Simulation summary

Q: What does r²SCAN molecular dynamics give for one impact of a neutral 50 eV Ar atom on Si(100)-(2×1), with one H on each dimer atom (incident at 55° from the normal, on a line that passes 1.74 Å from H 1.4 Å above the top and 0.54 Å from H 1.4 Å above the top, slab at 0 K, depths below the host's highest atom, negative above it) (remark: one trajectory, not a mean)?
A: The projectile depth after 175.2 fs is -4.09 Å.